DFT results

Calculations on AgPd5P in P4/mmm, #123 (relaxed using the r2SCAN functional) with LAK + Boltzmann transport with a constant mean free path (remark: the same calculation in r2SCAN missed its lab check) yield a 295 K Hall concentration (unsigned, from the mean Hall coefficient) of 3.72 ×10²² cm⁻³ and a Hall mobility per nm of mean free path at 295 K of 1.23 cm²/(V s).